Calculations on Hf₄CN₃ (space group P3̄m1, trigonal) with GGA-PBEsol yield a volume per atom of 11.6 Å^3/atom.
With GGA-PBEsol, we obtain for ErNiC₂ (erbium nickel carbide) (space group Amm2, orthorhombic) a volume per atom of 11.7 Å^3/atom.
Calculations on intermetallic MnCo₂Fe₃ (space group P3̄m1, trigonal) with MEAM (force field) yield a volume per atom of 11.7 Å^3/atom.
With HSE, we obtain for HgTl₄S₂ (mercury thallium sulfide) (space group P1̄, triclinic) a volume per atom of 37.1 Å^3/atom.
Calculations on BaSeS (space group Cmcm, orthorhombic) with rVV10 yield a volume per atom of 30.7 Å^3/atom.
With HSE, we obtain for IrAlF₆ (iridium aluminum fluoride) (space group R3̄, rhombohedral) a volume per atom of 11.8 Å^3/atom.
Calculations on Ag4In5 (space group C2/m) with GGA-PBEsol yield a volume per atom of 21.4 Å^3/atom.
With CHGNet 0.3.0 (machine-learned potential), we obtain for ScPd2In2 (space group P-3m1) a volume per atom of 20.5 Å^3/atom.
Calculations on Ti₆CN₂O₃ (space group C2/m, monoclinic) with r2SCAN+D3(BJ)-ATM yield a volume per atom of 9.7 Å^3/atom.
With PET-OMat-S (machine-learned potential), we obtain for Sr₂Cu₂HfSe₅ (strontium copper hafnium selenide) (space group C2/m, monoclinic) a volume per atom of 23.6 Å^3/atom.
Calculations on Bi₄SeS₂Te₃ (space group Pm, monoclinic) with SCAN+rVV10 yield a volume per atom of 30.6 Å^3/atom.
Calculations on 2H-VS2 (space group P63/mmc) with rev-vdW-DF2 yield a volume per atom of 17.0 Å^3/atom.
With vdW-DF3-opt1, we obtain for K4Si2AsP3 (space group Cm) a volume per atom of 26.8 Å^3/atom.
Calculations on Sc₄SiGe₃O₁₄ (space group P1, triclinic) with rigid-ion Morse (force field) yield a volume per atom of 12.2 Å^3/atom.
Calculations on Pb₂CN₂Cl₂ (space group C2/m, monoclinic) with HSE yield a volume per atom of 21.9 Å^3/atom.
With PET-OMat-S (machine-learned potential), we obtain for intermetallic BaIn (space group Cmcm, orthorhombic) a volume per atom of 37.8 Å^3/atom.